Simulation summary

## Cr3N8Nb2Zr3 [Pm, #6]
DFT-PBEsol results
formation energy from the elements: -1.18 eV/atom